With MACE-MPA-0 (machine-learned potential), we obtain for the (110) cubic intermetallic EuZn3 surface (Fm-3m, no. 225) (7.0 Å film) a surface energy of 0.6 J/m2.

Calculations on trigonal intermetallic Al6CoNi2 (P-31m, no. 162) with DFT-PBE yield a calculated band gap of 0.0 eV.

Calculations on a two-dimensional crystal of orthorhombic molybdic anhydride (2 layers) with DFT-PBE yield an ionization potential of 8.4 eV. When MoO3 (Pnma) is measured, the ionisation energy is 9.5 eV.

Calculations on the (100) β-dilithium sulfate surface (8.1 Å film) with DFT-r2SCAN yield a mean distance to the nearest neighbour of 1.599 Å, a distance between the film's outermost nuclei of 6.419 Å and a shortest distance between two atoms of 1.465 Å.

With DFT-r2SCAN, we obtain for the (11-20) rhombohedral intermetallic HfTa surface (R-3m, no. 166) (10.6 Å film) a calculated band gap of 0.0 eV.

Calculations on a neutral interstitial oxygen atom (O_i) in beta-trisilicon tetranitride (28-atom cell, Si-rich) with SevenNet-l3i5 (machine-learned potential) yield a formation energy of 1.8 eV.

Calculations on the (001) surface of MgHg2 (C2/m) (6.8 Å film) with DFT-r2SCAN yield a density of states within about 0.2 eV of the Fermi level of 0.374 states/eV per atom.

Calculations on orthorhombic SnGeSi2O8 (Imm2, no. 44) with DFT-r2SCAN yield an electron effective mass of 0.33 m_e.

Calculations on a fluorine dopant on an oxygen site (FO) (site 2 of 4) in monoclinic HfTi3O8 (hafnium titanium oxide) (P2/m, no. 10) (6.25% F) with DFT-PBE yield a lattice constant a of 4.711 Å, a lattice constant b of 3.070 Å, a lattice constant c of 9.401 Å, a mean distance from the doped site to its 3 nearest neighbours of 2.158 Å and a change in volume per atom of 1.704 %.

Calculations on P-aurous bromide with SCAN (remark: doubtful) yield a hole mass (harmonic mean over directions) of 0.575 m_e.

Calculations on the (100) tetragonal GeSi5 surface (I-4m2, no. 119) (7.8 Å film, hydrogen-capped) with HSE06@PBE yield a calculated smallest direct gap of 1.883 eV.

With DFT-PBEsol, we obtain for a nitrogen dopant on an oxygen site (NO) in reidite (zirconium(IV) silicate) (I4_1/a, no. 88) (12.5% N) a lattice constant a of 4.764 Å, a lattice constant c of 10.51 Å, a mean distance from the doped site to its nearest neighbour of 1.738 Å and a change in volume per atom of 1.623 %.

With DFT-PBE, we obtain for the (11-20) surface of SrAl2Si2 (P-3m1) (8.4 Å film) (remark: doubtful: it includes the strain energy of another functional's geometry) a surface energy of 0.8 J/m2.

With PET-OMat-S (machine-learned potential), we obtain for trigonal SrGeMoO6 (P312, no. 149) a bulk modulus of 98 GPa.

With vdW-DF-cx, we obtain for the (100) surface of KMgSb (P4/nmm) (19.4 Å film) an ionization potential of 3.4 eV.

Calculations on a bismuth dopant on a germanium site (BiGe) in hexagonal GeSiC2 (P-6m2, no. 187) (1 in 9) with PET-OMat-S+D3(BJ) (machine-learned potential) (remark: doubtful: it relaxed to a cell whose proportions differ from the given one's by over 8%) yield a substitution energy of 3.4 eV.